Simulation summary

A Zn atom (bonded to 5 O; 3.58 Å from the defect) at interstitial H (charge -1; as a hydroxyl; nearest metals Zn at 2.5 Å, Zn at 2.5 Å, Ga at 2.7 Å, In at 2.9 Å and Ga at 3.0 Å) in glassy InGaZnO4 was studied in HSE06 on r2SCAN geometries (remark: such values missed their lab check; a learned potential made the glass; it may ionize in a larger cell; metals trap two of the electrons, and in HSE06 such forms are almost never as stable as charge +1), where its C_Q(⁶⁷Zn) equals 28.5 MHz.